Computed values

crystal & space group & case & functional & remark & result \\
\hline
L12 ScAl$_{3}$ & - & Si at infinite dilution & DFT (r2SCAN) & it replaces Al & solution energy referenced to the solute chemical potential at saturation 0.38 eV; volume change ΔV -3.6 Å³ per solute atom \\
hexagonal ZrP & P6$_{3}$/mmc & Sn at infinite dilution & DFT (r2SCAN) & it replaces P; with a chemical potential of -2.41 eV for the replaced atom & dissolution energy from the elemental solute 0.06 eV \\
Sr$_{3}$Mn$_{2}$O$_{8}$(01$\bar{1}$5) & R$\bar{3}$m & O-terminated, with 2 O beneath, from the bulk band edges & hybrid DFT (HSE06) & - & EA 3.30 eV \\
In$_{3}$VO$_{6}$(14$\bar{5}$0) & R$\bar{3}$ & terminated by O (out of InO$_{2}$), with O, InO (out of InO$_{2}$) and In$_{2}$O$_{3}$ beneath & DFT (r2SCAN) & - & surface energy per unit area 1.26 J m-2 \\